Calculated properties

ωB97X-D3(BJ) gives the reactant complex of the gas-phase protolysis Ir(acac)(cod) + (CH3)3CNH2 → Ir((CH3)3CNH)(cod) + Hacac (singlet; Hacac: acetylacetone (enol), acac: acetylacetonate, cod: 1,5-cyclooctadiene) an entropy relative to the separated reactants at 298 K and 1 bar of -187.3 J/(mol K) and a Σq_Hirshfeld (atoms of reactant 1) of -0.19 e.
ωB97X-D3(BJ) gives the reactant complex of the gas-phase protolysis WHCp2Cl + HCl → WCp2Cl2 + H2 (multiplicity: singlet) a H–H distance (bond formed in the reaction) of 2.67 angstrom and a MBO(H–H) for the bond made in the reaction of 0.00.
LAK on r2SCAN geometries gives a Zn atom (bonded to 4 O; 3.78 Å from the defect) at an O vacancy (charge +2; the missing O was bonded to 1 Ga and 2 Zn; nearest metals Ga at 2.4 Å, Zn at 2.7 Å, Zn at 2.7 Å, Zn at 2.7 Å and Zn at 2.8 Å) in amorphous gallium zinc oxide with an atomic Ga:Zn ratio of 1:5 (remark: such values missed their lab check; a learned potential made the glass) a zinc-67 quadrupolar coupling C_Q of 29.3 MHz.
B3LYP-D4/C-PCM predicts that the first intermediate in the aqueous cleavage of the Si-N bond of SiF3-N(SiH3)2 (a cluster model of silicon nitride) by H3PO4 (1 further explicit water, etchant at 1 mol/L, associative path; at this point: adduct) has a Si(central)–N(leaving) bond length of 1.721 angstrom, a Si–O bond distance (new bond) of 1.844 angstrom and a bond angle between the newly attached and departing groups of 90 degrees.
DFT (r2SCAN) predicts that interstitial hydrogen in amorphous indium silicon oxide (In:Si = 14:1) (EF at the CBM, referenced to ½H2) (remark: a learned potential made the glass; not checked against measurements) has a formation energy spread (1σ) over sites at charge +1 of 0.15 eV and a standard deviation σ of the site-resolved formation energies at charge -1 (hydridic H only at charge -1) of 0.27 eV.
DFT (r2SCAN) predicts that an ordered alloy formed by replacing 1 out of every 16 W atoms with Sc in wolfram (W) [No. 229] (charge-neutral W15Sc cell with Pm-3m symmetry, uniaxial tensile loading along [100], all other stress components relaxed to zero) has a lateral strain ε_lat normal to the plane containing the load axis and [010] at 1% longitudinal tensile strain of -0.3 %, a lateral strain ε_lat normal to the plane containing the load axis and [010] at 2.5% longitudinal tensile strain of -0.7 %, a lateral strain ε_lat normal to the plane containing the load axis and [010] at 5% longitudinal tensile strain of -1.3 %, a lateral strain ε_lat normal to the plane containing the load axis and [010] at 7.5% longitudinal tensile strain of -2.0 %, a lateral strain ε_lat normal to the plane containing the load axis and [010] at 10% longitudinal tensile strain of -2.7 % and a lateral strain ε_lat normal to the plane containing the load axis and [010] at 12.5% longitudinal tensile strain of -3.4 %.
HSE06 ΔSCF on r2SCAN geometries gives an O atom (neighbours Zn at 1.84 Å (which has 4 O), Zn at 1.86 Å (4 O), In at 2.05 Å (5 O); 3.91 Å from the defect) at interstitial H (charge -1; as H on metal; nearest metals Zn at 1.6 Å, In at 2.0 Å, Zn at 2.4 Å, Zn at 2.7 Å and Zn at 3.1 Å) in amorphous indium zinc oxide with an atomic In:Zn ratio of 1:1 (remark: not checked against measurements; a learned potential made the glass; usually not the lowest form at this charge; includes a lasting rearrangement of the glass; without the cell's charged background, about 0.2 eV higher per unit of positive charge) a core-electron binding energy shift ΔCEBE of O 1s from the O mean in the defect-free film of -0.47 eV.
hybrid DFT (HSE06) predicts that a pair made of substitutional gallium on the indium site and a vacant indium site in cubic indium sesquioxide (at In sites with 6 O neighbors (average 2.19 Å) and 6 O neighbors (average 2.19 Å), spin moment 1 μB in the 0 charge state and 0 μB in the -1 charge state) (remark: a lower electronic state was found; such barriers missed their lab check, and real ones can be far lower) has an Eb,n (classical, CC diagram, q = 0 before capture) of 0.20 eV and a Marcus electron-capture barrier, q = 0 of 0.19 eV.
RPBE//rev-vdW-DF2 predicts that Rh(CF3C(O)CC(CF3)O)(CO)2 adsorbed on a (100)-oriented rhodium substrate (remark: the same calculation in rev-vdW-DF2 missed its lab check) has a ΔEf (vs. Rh(s), CH4(g), H2O(g), HF(g), H2(g)) of 14.83 eV.
HSE06 ΔSCF on r2SCAN+rVV10 geometries gives an S atom (bonded to 2 H, and to Hf of the surface) of intact adsorbed H2S on fluorinated monoclinic HfO2(-111), with 18.3 F per nm² (coverage 0.76 per nm²) (remark: not checked against measurements; the surface is metastable, as it has a lower form; a bond of the surface opens) a ΔBE(S 2p3/2) vs. gas-phase H2S (reference S bonded to 2 H) of 0.36 eV.
r2SCAN on HSE06 geometries gives substitutional nickel on the boron site in c-boron nitride (charge -1, spin 1, about Cs symmetry, nucleus: N with 3 B at 1.50 to 1.51 Å and 1 Ni at 1.82 Å, 1.82 Å from the atom with the most spin, mean of 2 alike) (remark: in a test radical the isotropic part was over 25% off the all-electron value) a ¹⁴N Fermi contact hyperfine constant of 6.86 MHz and a ¹⁴N anisotropic hyperfine constant b (A∥ = a + 2b) of 3.82 MHz.
DFT (r2SCAN) predicts that substitutional bismuth on the iridium site in iridium monosilicide (IrSi) [No. 62] has a Bi Bader charge of 0.48 e, a Bi magnetic moment of 0 Bohr magnetons, a relaxation volume of 16.6 Å^3, a minimum Bi-Si distance of 2.72 angstrom and a minimum Bi-Ir distance of 2.77 angstrom.
rev-vdW-DF2 predicts that HI adsorbed on Ru(0001) precovered with 2.9 tmm per nm² (1.02 nm² cell, tmm: trimethylenemethane) (remark: this method missed its lab check on clean surfaces) has a binding energy to the surface (negative if bound) of -0.20 eV.
PBE0-D3(BJ)//ωB97X-D3(BJ) gives gaseous Cr(CO)4(N2)⁺ (quartet, cation of: tetracarbonyl(dinitrogen)chromium) (remark: a ground state's spin is unsure) an E_elec(S = 1/2) − E_elec(S = 3/2) of 0.22 eV.
RPBE gives As on Ge's site next to B on Ge's site in diamond-cubic Ge [Fd-3m] (at the measured lattice, charge 0, C3v symmetry, local vibrational mode: the 2nd highest of 2) a vibrational wavenumber in the harmonic approximation using a cell with 64 sites and a single k point of 476 cm^-1.
optB88-vdW//rev-vdW-DF2 gives the reaction SiCl2I* → SiCl2* + I* on Si/Ti-terminated Ti5Si3(0001) (remark: the same calculation in rev-vdW-DF2 missed its lab check; the program warned about an electronic state) an activation energy from the adsorbed reactant of 0.57 eV.
a mean-field microkinetic model on optB88-vdW//rev-vdW-DF2 (worse than guessing on published processes) predicts that thermal ALD of Ni2Al3 on Al-terminated Ni2Al3(10-11) from Ni(EtCp)2, then AlH3(N(CH3)3) (doses: 10 Pa for 2 s then 100 Pa for 10 s, with 5 s purges) (remark: this model missed its lab check; the model has no sink for the precursor's carbon, so any that stays limits growth; the cycles deposit an excess of the co-reactant's metal, off the film's composition, with solid Al4C3 favoured; the co-reactant alone keeps depositing its own metal) has a net Al atom uptake per ALD cycle at 200 °C of 730000 atoms/nm² and a net Ni atom uptake per ALD cycle at 200 °C of 1.1 atoms/nm².
HSE06 on r2SCAN+rVV10 geometries gives Pr-substituted polar orthorhombic HfO2 with Pr on 12.5% of cation sites and 3.12% of the O sites vacant to compensate it (zero stress, one Hf28Pr4O62 SQS supercell, coherent switching, oxygen moving across the cation planes, Pbcm pathway) (remark: not checked against measurements; the polar phase is strongly distorted; includes an atom's hop to another site) a polarisation switching barrier of 211.7 meV per formula unit.
hybrid DFT (HSE06) gives a pair made of substitutional boron on the aluminum site and substitutional oxygen on the nitrogen site in wurtzite aluminium nitride (charge 0, spin 1/2, about Cs symmetry, nucleus: O with 3 Al at 1.82 to 1.83 Å, part of the defect, 2.96 Å from the atom with the most spin) an oxygen-17 hyperfine interaction tensor eigenvalue closest to zero of -0.07 MHz, a ¹⁷O principal hyperfine coupling constant (middle by magnitude) of -0.08 MHz, a largest-magnitude principal value of the ¹⁷O hyperfine tensor of -0.80 MHz and a core correction A1c to the ¹⁷O Fermi-contact hyperfine coupling of 0.04 MHz.
PBEsol on HSE06 geometries gives a pair made of substitutional lithium on the gallium site and substitutional manganese on the gallium site in hexagonal gallium(III) nitride (charge +1, spin 1/2, about Cs symmetry, nucleus: Ga with 4 N at 1.92 to 2.00 Å, 3.17 Å from the atom with the most spin, mean of 2 alike) (remark: the ground state is unsure; may not be the lowest state of this charge; may be spin-contaminated) a nuclear quadrupole coupling constant (NQCC) of gallium-69 of 23.7 MHz and a spin density integrated over the atom's Voronoi cell of 0.013 electrons.
DFT (r2SCAN) predicts that a free-standing 1.53 nm thick (111) film of Al2Sc [Fd-3m] (13 atomic layers, both faces Al-terminated and cut 1.64 Å above the next Sc layer, 300 K, current along [10-1]) (remark: not checked against measurements) has a ballistic-limit G/W of 7.79 G₀/nm, a ballistic Landauer conductance per cross-sectional area G/A of 0.395 ×10¹⁵ S/m², a per-area ballistic conductance ratio (G/A)/(G/A)_bulk of 0.726 and a conductivity ratio σ/σ_bulk assuming equal, constant relaxation times of 0.623.
harmonic transition-state theory on optB88-vdW//rev-vdW-DF2 gives the reaction Ni(tmeda)Cl2* → Ni(CH3N(CH3)CH2CHN(CH3)CH3)Cl2* + H* on Al/Ni-terminated NiAl(110) precovered with 3.0 CH3CH(CH2)CH3 per nm² (1.64 nm² cell, tmeda: tetramethylethylenediamine) (remark: the same calculation in rev-vdW-DF2 missed its lab check on clean surfaces' barriers; the layer rearranges into a higher form than its reference, and a lower one may exist; may be too fast, as any rise to the separated fragments isn't counted) a log10(kf/s⁻¹) at 200 °C of -13.5, a log10(kf/s⁻¹) at 300 °C of -9.0, a log10(kf/s⁻¹) at 400 °C of -5.8 and a log10 of the reactive uptake coefficient at 300 °C, excluding site blocking by the layer of -12.2.
r2SCAN ΔSCF on r2SCAN+rVV10 geometries predicts that a C atom (in C12H30HfN3; bonded to 3 H and C; one of 6 alike) of the adsorbed product of the step O-H* + Hf(NEt2)4 → O-Hf(NEt2)3* + HNEt2 on α-cristobalite SiO2(101) with 4.9 single silanols per nm² (coverage 0.61 per nm²) (remark: not checked against measurements; the product may have lower forms) has a core-level C 1s binding-energy shift (relative to C bonded to 3 H and C in gaseous Hf(NEt2)4) of -0.17 eV.
hybrid DFT (HSE06) gives a regular Si atom (as a self-trapping site) near the interface of HfO2/SiO2 on Si0.75Ge0.25(001) strained to Si (depth 2.4 Å into a-SiO2 above interface 1, the upper Si0.75Ge0.25(001) face, bonded to 4 O) (remark: one site in one model) a total spin magnetization in charge state 0 of 0.00 Bohr magnetons.
DFT (r2SCAN) predicts that an added boron atom in amorphous Ta36Si14N50 (not ZPE-corrected, mean across cells) (remark: not checked against measurements; the glass itself settled at a site, which makes this unsure; a most stable site has a host atom moved to another place, and a lower one may have been missed; a learned potential made the glass) has a lowest-energy-site solution energy per atom vs. α-rhombohedral B of -0.41 eV.
rev-vdW-DF2 gives Cu(iPr-amd) adsorbed on Al-terminated θ-CuAl2(001) precovered with 0.5 iPr-amd per nm² (1.83 nm² cell, iPr-amd: N,N'-diisopropylacetamidinate) a shortest bond from adsorbate Cu to surface Cu of 2.32 angstrom, a shortest Cu–Al bond length between adsorbate and surface of 2.52 angstrom, a shortest N–Al bond length between adsorbate and surface of 1.98 angstrom, a maximum C-C bond length within the adsorbate of 1.53 angstrom, an adsorbate Cu–N bond length of 1.91 angstrom and a longest intra-adsorbate C-N bond length of 1.48 angstrom.
r2SCAN+rVV10//rev-vdW-DF2 predicts that the reaction Pt(CH3)2(CO)2(g) → Pt(s) + 1/3 C2H2(g) + 2 CO(g) + 4/3 CH4(g) (remark: this method missed its lab check, putting depositions too far uphill) has a reaction energy without zero-point or thermal corrections of 0.78 eV, a reaction free energy at 200 °C with each gas at 1 bar of -0.97 eV, a reaction free energy at 300 °C with each gas at 1 bar of -1.30 eV and a reaction free energy at 400 °C with each gas at 1 bar of -1.62 eV.
ωB97M-V//ωB97X-D3(BJ) predicts that the reactant complex of the gas-phase protolysis Ta((CH3)3CN)(N(CH3)2)3 + CH3OH → Ta((CH3)3CN)(N(CH3)2)2(CH3O) + HN(CH3)2 (multiplicity: singlet) (remark: not checked against measurements) has an enthalpy relative to the separated reactants at 298 K of -28.1 kJ/mol.
ωB97X-D3(BJ) predicts that an intermediate of the gas-phase ligand exchange Nb((CH3)3CN)(N(CH3)2)3 + AlH(CH3)2 → NbH((CH3)3CN)(N(CH3)2)2 + Al(N(CH3)2)(CH3)2 (S = 0, new bonds formed and old bonds not yet broken) has an entropy relative to the separated reactants at 298 K and 1 bar of -204.4 J/(mol K) and a Σq_Hirshfeld (atoms of reactant 1) of 0.20 e.
DFT (r2SCAN) predicts that bromine in an interstitial position in ruthenium monosilicide (RuSi) [No. 221] (another low-energy configuration, substitutional Br on the Si sublattice with the ejected Si left off-lattice, Br with 8 Ru and 7 Si neighbors and 0.13 Å from the closest Si site of the perfect crystal) (remark: rough, from a coarse k-mesh) has a relaxation volume of 34.3 Å^3.
DD-RSH-CAM predicts that substitutional calcium on the lead site in macedonite (lead titanium oxide) has a shortest Ca–O bond length, q = 0 of 2.38 angstrom and a Δr(Ca) from the lattice site, q = 0 of 0.10 angstrom.
HSE06 on r2SCAN geometries predicts that a Zn atom (bonded to 4 O; 3.35 Å from the defect) at an O vacancy with one H 5.5 Å away (charge +1; as H on metal; the missing O was bonded to 1 In and 2 Ga; the metals nearest to the vacant site are Ga at 1.8 Å, Ga at 2.1 Å, In at 2.3 Å, Ga at 2.8 Å and Ga at 3.3 Å) in amorphous multicomponent oxide with In, Ga and Zn cations in a mole ratio of 2:3:1 (remark: such values missed their lab check; a learned potential made the glass) has a zinc-67 quadrupolar coupling C_Q of -22.7 MHz.